Simulation summary

Q: What does r²SCAN give for triclinic Al7O24VY8 (#2)?
A: The bulk modulus is 210 GPa.